1. Hf₃TiC₂N₂ in Pmm2: MACE-MPA-0 (machine-learned potential) shear modulus (Hill average) 187.7 GPa, Young's modulus (Hill average) 458.7 GPa, Poisson's ratio (Hill average) 0.222, longitudinal speed of sound in a polycrystal 6.788 km/s, transverse speed of sound in a polycrystal 4.056 km/s, elastic Debye temperature 591.0 K
2. FeGaSi in F-43m: HSEsol (remark: doubtful: a missing or small moment may come from starting with too little spin, or none) density of states within about 0.2 eV of the Fermi level 0.601 states/eV per atom, mean Fermi velocity 5.880 10⁵ m/s
3. Ga₄AsPSb₂ in I-4, uniaxial [100] strain of +1%: B3LYP volume 26.3 Å³/atom
4. Sr2TiAlO6 in Fm-3m: DFT-PBEsol resistivity at 300 K 29.6 μΩ cm